## CaO2Sn, two-dimensional structure, strained -1.6% along both in-plane axes
PET-OMat-S+D3(BJ) (machine-learned potential) results
energy relative to the unstrained cell: 3.346 meV/atom
mean in-plane stress, positive in tension: -0.891 N/m

## Hf3O8Zr (No. 115), under biaxial strain of +2% in the (100) plane, other dimensions fixed
GGA-PBE results
energy relative to the unstrained cell: 8.873 meV/atom
mean in-plane stress, positive in tension: 6.332 GPa

## CGe3Si8 (No. 8), -3% strain applied along the [100] axis
GFN1-xTB (tight binding) results
energy relative to the unstrained cell: 3.276 meV/atom
uniaxial stress, positive in tension: -1.565 GPa

## alumina (Al2O3) (No. 148), +1% strain applied along the [0001] axis
rigid-ion Morse (force field) results
energy relative to the unstrained cell: 0.876 meV/atom
uniaxial stress, positive in tension: 3.245 GPa

## scandium aluminate (ScAlO3) (No. 155), under biaxial strain of +1.5% in the (11-20) plane, other dimensions fixed
MACE-MPA-0+D3(BJ) (machine-learned potential) results
energy relative to the unstrained cell: 6.149 meV/atom
mean in-plane stress, positive in tension: 6.288 GPa

## Pt3S2Se3Te, two-dimensional structure, strained +2% along both in-plane axes
LDA results
energy relative to the unstrained cell: 8.404 meV/atom
mean in-plane stress, positive in tension: 1.874 N/m

## Bi2Se2Te, sheet, +1.5% biaxial strain in its plane
PBEsol+D3(BJ) results
energy relative to the unstrained cell: 2.904 meV/atom
mean in-plane stress, positive in tension: 1.159 N/m

## N2OTiZr (No. 8), -1.6% strain applied along the [100] axis
GGA-PBEsol results
energy relative to the unstrained cell: 1.489 meV/atom
uniaxial stress, positive in tension: -2.628 GPa

## Hf2O10Zr3 (No. 166), +1% biaxial strain parallel to (0001)
SevenNet-l3i5 (machine-learned potential) results
energy relative to the unstrained cell: 1.883 meV/atom
mean in-plane stress, positive in tension: 2.669 GPa

## manganese thiochromite (MnCr2S4) (No. 12), -1.2% strain applied along the [010] axis
CHGNet 0.3.0 (machine-learned potential) results
energy relative to the unstrained cell: 0.423 meV/atom
uniaxial stress, positive in tension: -0.713 GPa

## Cu3NiPt (No. 160), +1% biaxial strain parallel to (0001)
EAM (force field) results
energy relative to the unstrained cell: 1.871 meV/atom
mean in-plane stress, positive in tension: 2.379 GPa

## GaInMgO4 (No. 160), -1.5% biaxial strain parallel to (0001)
GGA-PBEsol results
energy relative to the unstrained cell: 4.782 meV/atom
mean in-plane stress, positive in tension: -4.352 GPa

## Mg2ZnO3 (P-3m1), +1.5% biaxial strain in the (0001) plane
PET-OMat-S (machine-learned potential) results
energy relative to the unstrained cell: 4.615 meV/atom
mean in-plane stress, positive in tension: 4.928 GPa

## Ti3P-type SiTa3, -1.6% strain applied along the [001] axis
PET-OMAD-S (machine-learned potential) results
energy relative to the unstrained cell: 2.762 meV/atom
uniaxial stress, positive in tension: -3.466 GPa

## HZO (HfZrO4) (No. 115), +3% biaxial strain parallel to (100)
MACE-MPA-0 (machine-learned potential) results
energy relative to the unstrained cell: 13.09 meV/atom
mean in-plane stress, positive in tension: 5.516 GPa

## RhCu2Al6 (C2/m), +1% uniaxial strain along [100]
PET-OMat-S (machine-learned potential) results
energy relative to the unstrained cell: 0.607 meV/atom
uniaxial stress, positive in tension: 1.173 GPa

## CoNiO2 (P2/m), -1% biaxial strain in the (010) plane
CHGNet 0.3.0 (machine-learned potential) results
remark: doubtful
energy relative to the unstrained cell: 0.937 meV/atom
mean in-plane stress, positive in tension: -1.559 GPa

## GaInN2 (No. 156), -4.5% strain applied along the [1-100] axis
GGA-PBE results
energy relative to the unstrained cell: 16.49 meV/atom
uniaxial stress, positive in tension: -8.235 GPa

## HfO8TiZr2 (No. 6), +1.5% biaxial strain parallel to (001)
SevenNet-l3i5+D3(BJ) (machine-learned potential) results
energy relative to the unstrained cell: 2.553 meV/atom
mean in-plane stress, positive in tension: 1.359 GPa

## HfO6Pb2Ti (No. 87), +1.6% biaxial strain parallel to (001)
GGA-PBE results
energy relative to the unstrained cell: 5.800 meV/atom
mean in-plane stress, positive in tension: 4.306 GPa

## Hg3SeTe2 (No. 156), uniaxial strain ∥ [0001]: -3.6%, transverse dimensions constant
Stillinger-Weber (force field) results
energy relative to the unstrained cell: 9.254 meV/atom
uniaxial stress, positive in tension: -2.625 GPa

## C2Ca3Sn2Zr3 (No. 115), +1% biaxial strain parallel to (100)
SevenNet-0 (machine-learned potential) results
energy relative to the unstrained cell: 1.765 meV/atom
mean in-plane stress, positive in tension: 1.306 GPa

## PbSiGe2 (P3m1), +1% biaxial strain in the (0001) plane
PET-OMAD-S (machine-learned potential) results
energy relative to the unstrained cell: 1.832 meV/atom
mean in-plane stress, positive in tension: 1.116 GPa

## α-silicon nitride, -1% strain applied along the [0001] axis
GFN1-xTB (tight binding) results
energy relative to the unstrained cell: 0.940 meV/atom
uniaxial stress, positive in tension: -2.733 GPa

## 19H-SiC (P3m1), -2.4% biaxial strain in the (0001) plane
CHGNet 0.3.0+D3(BJ) (machine-learned potential) results
energy relative to the unstrained cell: 14.36 meV/atom
mean in-plane stress, positive in tension: -8.831 GPa

## molybdenum diselenide (MoSe2), two-dimensional structure, uniaxial strain of +0.5% in the sheet plane, transverse to the shortest primitive vector
GGA-PBEsol results
energy relative to the unstrained cell: 0.210 meV/atom
uniaxial stress, positive in tension: 0.561 N/m

## zinc telluride (ZnTe) (No. 216), +2.4% biaxial strain parallel to (001)
BLYP+D3 results
energy relative to the unstrained cell: 5.220 meV/atom
mean in-plane stress, positive in tension: 1.152 GPa

## CrGe2Si2W (No. 38), under biaxial strain of +2% in the (100) plane, other dimensions fixed
GGA-PBE results
energy relative to the unstrained cell: 14.72 meV/atom
mean in-plane stress, positive in tension: 8.185 GPa

## Pt2Si3 (No. 194), +1.6% biaxial strain parallel to (0001)
PET-MAD-S 1.6 (machine-learned potential) results
energy relative to the unstrained cell: 6.416 meV/atom
mean in-plane stress, positive in tension: 3.947 GPa

## AsNb3P2 (No. 5), under biaxial strain of +1.6% in the (001) plane, other dimensions fixed
r²SCAN results
energy relative to the unstrained cell: 11.04 meV/atom
mean in-plane stress, positive in tension: 6.719 GPa

## AgNi (No. 123), -2.4% strain applied along the [001] axis
EAM (force field) results
energy relative to the unstrained cell: 1.147 meV/atom
uniaxial stress, positive in tension: -0.984 GPa

## AlInNSb (No. 156), -2% strain applied along the [0001] axis
PET-OMat-S (machine-learned potential) results
energy relative to the unstrained cell: 3.055 meV/atom
uniaxial stress, positive in tension: -2.179 GPa